At the DFT (r2SCAN) level, RhPtNi2 (space group I-4m2) shows a magnetic moment per atom of 0.76 μ_B/atom.
At the WC level, the rutile vanadium(IV) oxide(101) surface (space group P42/mnm) (9.5 Å slab) shows a magnetic moment per atom of 0.33 μ_B/atom.